{"formula": "β-Si3N4(0001) slab with surface densities of 6.0 nm⁻² for Cl and 6.0 nm⁻² for NH", "case": "reaction MoF6 → MoF5(Cl)* + F* (in which the surface's Si-Cl bond parts, with what it took from the surface in brackets), 1.50 nm² cell", "xc": "HSE06-D3(BJ)//r2SCAN+rVV10", "remark": "not checked against measurements; a product has no bond to the surface, and might desorb", "final-state energy with products adsorbed, relative to reactants at infinite separation [eV]": -0.67}
{"formula": "clean W(110) surface", "case": "reaction [C4H9S]* + Si2Cl6 → Cl* + [C4H9S]Si(SiCl3)Cl2 at a full inhibitor layer of butanethiol (bound by BuSH → C4H9S* + ½ H2; 6.1 per nm²), less one molecule per cell,, 1.48 nm² cell", "xc": "optB88-vdW//r2SCAN+rVV10", "remark": "not checked against measurements; the reference layer relaxed to a lower form", "ΔE_rxn (separated reactants → separated products) [eV]": 0.72}
{"formula": "methylated amorphous SiO2 (a model of SiOCH), with 2.8 Si-CH3 and 1.4 OH per nm², carrying the product of O-H* + Mo(cht)(CO)3 → O-Mo(CO)3(cht·H)*", "case": "reaction Mo(CO)3(cht·H)* + H2 → MoH(CO)3* + cht·H2, 1.45 nm² cell", "xc": "HSE06-D3(BJ)//r2SCAN+rVV10", "remark": "not checked against measurements; one patch of a glass that a learned potential made; the precursor's own reaction is doubtful; the slab may have a lower form", "final-state energy with products adsorbed, relative to reactants at infinite separation [eV]": -0.50, "ΔE_rxn (separated reactants → separated products) [eV]": 0.56, "overall reaction energy, separated reactants to separated products (annealed surface) [eV]": 0.33, "desorption energy E_des of the gas-phase product [eV]": 1.06}
{"formula": "amorphous HfO2 with 6.7×10¹⁴ OH/cm²", "case": "reaction SiMe3(NEt2) → SiMe3* + NEt2* (with one of the surface's OH pulled off it and onto the Si, so that the unit has no bond to the surface; SiMe3(NEt2) = (diethylamino)trimethylsilane), 1.19 nm² cell", "xc": "optB88-vdW//r2SCAN+rVV10", "remark": "not checked against measurements; a product has no bond to the surface, and might desorb; one patch of a glass that a learned potential made", "final-state energy with products adsorbed, relative to reactants at infinite separation [eV]": -0.68}
{"formula": "hydrogen-passivated Si0.5Ge0.5(100)-(2×1) surface with a single H on every dimer atom", "case": "reaction Ge-H* + MoOCl4 → Ge-MoOCl3* + HCl, 1.22 nm² cell", "xc": "r2SCAN+rVV10", "remark": "not checked against measurements; one random arrangement of the alloy", "final-state energy with products adsorbed, relative to reactants at infinite separation [eV]": -0.59, "ΔE_rxn (separated reactants → separated products) [eV]": -0.34, "desorption energy E_des of the gas-phase product [eV]": 0.25}
{"formula": "clean Co(0001) surface", "case": "reaction Ru(chd)(CO)3 → Ru(CO)3* + chd* (Ru(chd)(CO)3 = tricarbonyl(1,3-cyclohexadiene)ruthenium), 0.84 nm² cell", "xc": "RPBE//r2SCAN+rVV10", "remark": "not checked against measurements", "reaction energy to the adsorbed products relative to the separated reactants (annealed surface) [eV]": -0.06}
{"formula": "bare TiN(100)", "case": "reaction MoO2Cl2 → MoO2Cl2* (between the inhibitors) at a full inhibitor layer of isopropanol (bound by iPrOH → C3H7O* + ½ H2; 5.0 per nm²), less one molecule per cell,, 1.78 nm² cell", "xc": "optB88-vdW//r2SCAN+rVV10", "remark": "not checked against measurements", "final-state energy with products adsorbed, relative to reactants at infinite separation [eV]": -3.57}
{"formula": "OH-terminated hexagonal La2O3(0001) at a coverage of 10.0 OH nm⁻²", "case": "reaction O-H* + Ru(EtCp)2 → O-Ru(EtCp)* + EtCpH (Ru(EtCp)2 = bis(ethylcyclopentadienyl)ruthenium) at a full inhibitor layer of aniline (bound by aniline + OH* → C6H6N* + H2O; 3.3 per nm²), less one molecule per cell,, 1.20 nm² cell", "xc": "HSE06-D3(BJ)//r2SCAN+rVV10", "remark": "not checked against measurements; other bonds change too; the slab has a lower form; the surface has many forms, and lower ones may exist", "final-state energy with products adsorbed, relative to reactants at infinite separation [eV]": 1.66, "ΔE_rxn (separated reactants → separated products) [eV]": 1.97}
{"formula": "clean Ru(0001) surface", "case": "reaction Cu(hfac)2 → Cu(hfac)* + hfac* (Cu(hfac)2 = bis(hexafluoroacetylacetonato)copper) at a full inhibitor layer of (dimethylamino)trimethylsilane (bound by SiMe3(NMe2) → SiC5H14N* + ½ H2; 1.9 per nm²), less one molecule per cell,, 1.57 nm² cell", "xc": "r2SCAN+rVV10", "remark": "not checked against measurements", "final-state energy with products adsorbed, relative to reactants at infinite separation [eV]": -4.40}
{"formula": "clean Cu(111) surface", "case": "reaction HfCl4 → HfCl3* + Cl* at a full inhibitor layer of pinacolborane (bound by HBpin → BC6H12O2* + ½ H2; 2.7 per nm²), less one molecule per cell,, 1.48 nm² cell", "xc": "r2SCAN+rVV10", "remark": "not checked against measurements; the inhibitors move aside, over an unknown barrier", "final-state energy with products adsorbed, relative to reactants at infinite separation [eV]": -1.99}
{"formula": "hydroxylated m-ZrO2(-111) surface (4.5 bridging OH/nm²)", "case": "reaction O-H* + Ru(EtCp)(dmpd) → O-Ru(dmpd)* + EtCpH (Ru(EtCp)(dmpd) = (2,4-dimethylpentadienyl)(ethylcyclopentadienyl)ruthenium), 1.33 nm² cell", "xc": "r2SCAN+rVV10", "remark": "not checked against measurements", "final-state energy with products adsorbed, relative to reactants at infinite separation [eV]": 0.06, "ΔE_rxn (separated reactants → separated products) [eV]": 1.73, "desorption energy E_des of the gas-phase product [eV]": 1.67}
{"formula": "native oxide of molybdenum, modeled as amorphous MoO3 with 4.1 OH per nm²", "case": "reaction [C2H3O2]* + MoO2Cl2 → Cl* + [C2H3O2]MoO2Cl* at a full inhibitor layer of acetic acid (bound by AcOH + OH* → C2H3O2* + H2O; 4.1 per nm²), 1.46 nm² cell", "xc": "HSE06-D3(BJ)//r2SCAN+rVV10", "remark": "not checked against measurements; one patch of a glass that a learned potential made; the reference layer relaxed to a lower form", "final-state energy with products adsorbed, relative to reactants at infinite separation [eV]": -0.81}
{"formula": "hydroxylated wurtzite ZnO(0001), with 5.6 bridging OH per nm²", "case": "reaction O-[C3H9Si]* + HfCl4 → O-HfCl3* + [C3H9Si]Cl at a full inhibitor layer of (dimethylamino)trimethylsilane (bound by SiMe3(NMe2) + H* → SiC3H9* + C2H7N; 2.8 per nm²), 1.44 nm² cell", "xc": "optB88-vdW//r2SCAN+rVV10", "remark": "not checked against measurements; the polar slab has an unscreened field", "ΔE_rxn (separated reactants → separated products) [eV]": -1.37}
{"formula": "NH2/H-terminated Si(100)-(2×1) (one of each per dimer, all NH2 on the same side of the dimer row)", "case": "reaction [C4H9S]* + MoCl5 → Cl* + [C4H9S]MoCl4 at a full inhibitor layer of butanethiol (bound by BuSH + NH2* → C4H9S* + NH3; 3.4 per nm²), 1.18 nm² cell", "xc": "rev-vdW-DF2//r2SCAN+rVV10", "remark": "not checked against measurements", "final-state energy with products adsorbed, relative to reactants at infinite separation [eV]": -1.04, "ΔE_rxn (separated reactants → separated products) [eV]": -0.36}
{"formula": "amorphous Al2O3 with 7.2×10¹⁴ OH/cm²", "case": "reaction O-H* + MoO2Cl2 → O-MoO2Cl* + HCl at a full inhibitor layer of octylphosphonic acid (bound by OctPO3H2 → OctPO3H2*; 4.5 per nm²), 1.11 nm² cell", "xc": "r2SCAN+rVV10", "remark": "not checked against measurements; one patch of a glass that a learned potential made; the reference layer relaxed to a lower form; the slab has a lower form", "ΔE_rxn (separated reactants → separated products) [eV]": 2.08}
{"formula": "clean Mo(110) surface", "case": "reaction Al(iBu)3 → C12H26Al* + H* (by C-H scission; Al(iBu)3 = triisobutylaluminium) at a full inhibitor layer of butanethiol (bound by BuSH → C4H9S* + ½ H2; 5.9 per nm²), less one molecule per cell,, 1.54 nm² cell", "xc": "rev-vdW-DF2//r2SCAN+rVV10", "remark": "not checked against measurements", "final-state energy with products adsorbed, relative to reactants at infinite separation [eV]": 0.29}
{"formula": "wz-CoO(0001) with 5.7 bridging OH nm⁻², as a model of the native oxide on cobalt", "case": "reaction [C6H6N]* + Ru(tmm)(CO)3 → [C6H6N]Ru(tmm)(CO)2* + CO (Ru(tmm)(CO)3 = tricarbonyl(trimethylenemethane)ruthenium) at a full inhibitor layer of aniline (bound by aniline + OH* → C6H6N* + H2O; 3.6 per nm²), less one molecule per cell,, 1.40 nm² cell", "xc": "rev-vdW-DF2//r2SCAN+rVV10", "remark": "not checked against measurements; its electronic state is in doubt; other bonds change too; this method nearly closes the oxide's gap", "final-state energy with products adsorbed, relative to reactants at infinite separation [eV]": 1.91}
{"formula": "bare c-TaN(100) (distorted)", "case": "reaction butanal → C4H7O* + H* (by C-H scission, with the H going to the surface's N), 1.54 nm² cell", "xc": "optB88-vdW//r2SCAN+rVV10", "remark": "not checked against measurements; its electronic state is in doubt; the ideal slab's distortion is peculiar to this cell", "final-state energy with products adsorbed, relative to reactants at infinite separation [eV]": -1.54}
{"formula": "a-Si2N2O with NH2, OH and NH surface densities of 1.7, 3.4 and 3.4 nm⁻²", "case": "reaction O-H* + Mo(PhEt)2 → O-Mo(PhEt)(PhEt·H)* (Mo(PhEt)2 = bis(ethylbenzene)molybdenum), 1.18 nm² cell", "xc": "HSE06-D3(BJ)//r2SCAN+rVV10", "remark": "not checked against measurements; its edge-sharing tetrahedra may be unusually reactive; one patch of a glass that a learned potential made; the slab has a lower form", "final-state energy with products adsorbed, relative to reactants at infinite separation [eV]": -0.08}